DFT results

| Compound | Symmetry | Case | Method | Remark | Result |
|---|---|---|---|---|---|
| monoclinic ZrO2 | P21/c | Nb on Zr's site next to interstitial O, charge -2, spin 1/2, about C1 symmetry, nucleus: Zr with 8 O at 2.08 to 2.52 Å, 3.39 Å from the atom with the most spin | r2SCAN on HSE06 geometries | - | spin-up minus spin-down electron count in the atom's Voronoi cell 0.006 electrons |
| aluminum nitride | - | Zr–H defect pair (Zr_Al–H_i), charge -1, spin 1/2, about Cs symmetry, nucleus: Zr with 1 H at 1.85 Å and 5 N at 2.09 to 2.81 Å, part of the defect and with the most spin | r2SCAN on HSE06 geometries | - | spin-up minus spin-down electron count in the atom's Voronoi cell 0.497 electrons |
| m-hafnium oxide | - | La–Zr defect pair (La_Hf–Zr_Hf), charge 0, spin 1/2, about C1 symmetry, nucleus: Hf with 7 O at 2.02 to 2.29 Å, 3.89 Å from the atom with the most spin | DD-PBE0 on HSE06 geometries | - | spin-up minus spin-down electron count in the atom's Voronoi cell 0.005 electrons |
| 4H-SiC | P63mc | Ga on Si's site next to vanadium (V, which isn't a vacancy) on Si's site, 4H polytype, charge -1, spin 1/2, on the hexagonal site of Si and the quasi-cubic site of Si, about Cs symmetry, nucleus: Si with 4 C at 1.86 to 1.89 Å, 3.1 Å from the atom with the most spin, mean of 4 alike | hybrid DFT (HSE06) | - | spin-up minus spin-down electron count in the atom's Voronoi cell 0.007 electrons; l = 0 projected spin population in the atom's PAW sphere 0.003 electrons; p contribution to the site's PAW-sphere spin magnetisation 0.004 electrons |
| alpha-alumina | R-3c | La–Cu defect pair (La_Al–Cu_i), charge 0, spin 1/2, about C1 symmetry, nucleus: La with 9 O at 2.15 to 2.95 Å, part of the defect, 2.78 Å from the atom with the most spin | PBEsol on HSE06 geometries | this charge is never the stable one | spin-up minus spin-down electron count in the atom's Voronoi cell 0.091 electrons |
| tetragonal rutile tin dioxide | - | Zn–Zn defect pair (Zn_Sn–Zn_Sn), charge -3, spin 1/2, about Cs symmetry, nucleus: Sn with 6 O at 2.02 to 2.09 Å, 4.84 Å from the atom with the most spin, mean of 2 alike | r2SCAN on HSE06 geometries | - | spin-up minus spin-down electron count in the atom's Voronoi cell 0.000 electrons |
| silicon | - | Au substitutional paired with the vanadium interstitial, charge +2, spin 1, about C2v symmetry, nucleus: Au with 4 Si at 2.42 to 2.48 Å and 1 V at 2.75 Å, part of the defect, 2.75 Å from the atom with the most spin | hybrid DFT (HSE06) | - | spin-up minus spin-down electron count in the atom's Voronoi cell -0.114 electrons; p contribution to the site's PAW-sphere spin magnetisation -0.060 electrons; atomic d spin population ρd (PAW sphere) -0.020 electrons |
| indium phosphide | - | Sn–vacancy defect pair (Sn_In–V_P), charge +1, spin 1/2, about Cs symmetry, nucleus: In with 3 P at 2.55 to 2.58 Å, with the most spin, mean of 2 alike | r2SCAN on HSE06 geometries | this charge is never the stable one | spin-up minus spin-down electron count in the atom's Voronoi cell 0.173 electrons |
| gallium phosphide | - | Cd–H defect pair (Cd_Ga–H_i), charge -1, spin 1/2, about C3v symmetry, nucleus: Ga with 4 P at 2.34 to 2.36 Å, 4.89 Å from the atom with the most spin, mean of 3 alike | PBEsol on HSE06 geometries | this charge is never the stable one | spin-up minus spin-down electron count in the atom's Voronoi cell 0.006 electrons |
| beta-silicon nitride | P6_3/m | Nb-for-Si substitution, charge -1, spin 1, about Cs symmetry, nucleus: Si with 4 N at 1.67 to 1.73 Å, 3.18 Å from the atom with the most spin | r2SCAN on HSE06 geometries | - | spin-up minus spin-down electron count in the atom's Voronoi cell 0.011 electrons |
| tetragonal strontium titanate | I4/mcm | Re-for-Ti substitution, charge 0, spin 3/2, about C4h symmetry, nucleus: Re with 6 O at 1.99 Å, part of the defect and with the most spin | r2SCAN on HSE06 geometries | some of the distortion may be the host's own | spin-up minus spin-down electron count in the atom's Voronoi cell 1.758 electrons |
| low quartz (silica) | - | Ge–Sn defect pair (Ge_Si–Sn_Si), charge -1, spin 1/2, about C1 symmetry, nucleus: Si with 4 O at 1.58 to 1.63 Å, 3.34 Å from the atom with the most spin | r2SCAN on HSE06 geometries | a lower, rearranged state exists | spin-up minus spin-down electron count in the atom's Voronoi cell 0.003 electrons |
| gallium nitride | - | Sc–vacancy defect pair (Sc_Ga–V_Ga), charge -1, spin 1, about Cs symmetry, nucleus: Sc with 4 N at 1.97 to 2.16 Å, part of the defect, 4.56 Å from the atom with the most spin | PBEsol on HSE06 geometries | - | spin-up minus spin-down electron count in the atom's Voronoi cell 0.013 electrons |
| rutile (titanium dioxide) | - | Hg-for-Ti substitution, charge -1, spin 1/2, about Ci symmetry, nucleus: Hg with 6 O at 2.11 to 2.31 Å, part of the defect and with the most spin | DD-PBE0 on HSE06 geometries | this charge is never the stable one | spin-up minus spin-down electron count in the atom's Voronoi cell 0.243 electrons |
| gallium arsenide | - | Si–Zn defect pair (Si_As–Zn_Ga), charge -1, spin 1/2, about C3v symmetry, nucleus: Si with 3 Ga at 2.38 Å and 1 Zn at 2.55 Å, part of the defect and with the most spin | hybrid DFT (HSE06) | - | spin-up minus spin-down electron count in the atom's Voronoi cell 0.380 electrons; l = 0 projected spin population in the atom's PAW sphere 0.008 electrons; p contribution to the site's PAW-sphere spin magnetisation 0.149 electrons; atomic d spin population ρd (PAW sphere) 0.002 electrons |
| tetragonal hafnium silicate | I4_1/amd | P–vacancy defect pair (P_Si–V_Si), charge 0, spin 1/2, about C1 symmetry, nucleus: O with 2 Hf at 1.94 to 1.97 Å, 2.5 Å from the atom with the most spin | r2SCAN on HSE06 geometries | - | spin-up minus spin-down electron count in the atom's Voronoi cell 0.039 electrons |
| HZO | Pc | Al–W defect pair (Al_Hf–W_Hf), polar orthorhombic phase, Hf and Zr in alternate (001) planes, charge -1, spin 1, about C1 symmetry, nucleus: Zr with 7 O at 2.02 to 2.34 Å, 3.41 Å from the atom with the most spin | PBEsol on HSE06 geometries | - | spin-up minus spin-down electron count in the atom's Voronoi cell 0.012 electrons |
| diamond (carbon) | - | Mo substitutional, charge 0, spin 1, about Td symmetry, nucleus: C with 3 C at 1.50 Å and 1 Mo at 1.86 Å, 1.86 Å from the atom with the most spin, mean of 4 alike | r2SCAN on HSE06 geometries | - | spin-up minus spin-down electron count in the atom's Voronoi cell 0.034 electrons |
| germanium | - | C–S defect pair (C_Ge–S_Ge), at the measured lattice, charge +1, spin 1/2, about C3v symmetry, nucleus: Ge with 4 Ge at 2.45 Å, 7.49 Å from the atom with the most spin, mean of 3 alike | PBEsol on HSE06 geometries | - | spin-up minus spin-down electron count in the atom's Voronoi cell 0.008 electrons |
| cubic yttrium oxide | Ia-3 | F–vacancy defect pair (F_O–V_Y), charge -1, spin 1/2, on the Y site with 6 O at a mean 2.28 Å, about C1 symmetry, nucleus: Y with 6 O at 2.23 to 2.32 Å, 2.3 Å from the atom with the most spin | r2SCAN on HSE06 geometries | this charge is never the stable one | spin-up minus spin-down electron count in the atom's Voronoi cell -0.008 electrons |